Calculated properties

[HSE06 ΔSCF on r2SCAN+rVV10 geometries] amorphous Al2O3 with 7.2 F atoms/nm², surface Al atom (bonded to 2 O and F, and to Cl of the adsorbate; 1.6 Å below the adsorbate-free surface's top heavy atom) beside reacted BCl3 (split into BCl2 (on O) and Cl (on Al)), adsorbed at a surface density of 0.90 × 10¹⁴ per cm² (remark: its lab check passed, but had no case like this; one small patch, and a learned potential made the glass; the surface is metastable, as it has a lower form; its calibration, in a metal, may not carry over; other products may be lower): Al 2p3/2 XPS peak position on a binding-energy scale zeroed at the adsorbate-free surface's vacuum level and calibrated with one measured line = 81.37 eV